GaSb (+0.8% [001] uniaxial strain) was studied in DFT (r2SCAN), where its ΔE vs. the undeformed cell equals 0.367 meV per atom and its applied uniaxial stress (σ > 0 for tension) equals 0.507 GPa.
Within PET-OMat-S (machine-learned potential), orthorhombic Ge3Ni4Si (space group Pmn21) (+1% [001] uniaxial strain) is found to have a ΔE vs. the undeformed cell of 0.394 meV per atom and an applied uniaxial stress (σ > 0 for tension) of 0.967 GPa.
wurtzite CSi (biaxial ε_∥ = +0.75%, (0001) plane) was studied in LAK, where its ΔE vs. the undeformed cell equals 2.187 meV per atom and its mean in-plane stress σ_∥ (positive = tensile) equals 4.558 GPa.
Within SevenNet-l3i5 (machine-learned potential), monoclinic O2Zr (space group P21/c) (+2.4% [100] uniaxial strain) is found to have a ΔE vs. the undeformed cell of 4.250 meV per atom and an applied uniaxial stress (σ > 0 for tension) of 4.795 GPa.
monoclinic GaInO6Sc2 (space group Cm) (-0.75% [010] uniaxial strain) was studied in DFT (PBE), where its ΔE vs. the undeformed cell equals 0.184 meV per atom and its applied uniaxial stress (σ > 0 for tension) equals -0.290 GPa.
CdHgSSe (space group P3m1) (+0.75% uniaxial strain along [11-20]) was studied in DFT-LDA, where its ΔE vs. the undeformed cell equals 0.171 meV per atom and its applied uniaxial stress (σ > 0 for tension) equals 0.298 GPa.
Within PBE+D3, a nanosheet of BiClTe (uniaxial strain ε_xx = -1.6%, x ∥ shortest lattice vector) is found to have a ΔE vs. the undeformed cell of 1.231 meV per atom and a uniaxial membrane stress (negative in compression) of -0.487 N/m.
hexagonal GeHfRh (space group P-62m) (under biaxial strain of +2% in the (0001) plane, other dimensions fixed) was studied in SevenNet-0 (machine-learned potential), where its ΔE vs. the undeformed cell equals 15.63 meV per atom and its mean in-plane stress σ_∥ (positive = tensile) equals 7.128 GPa.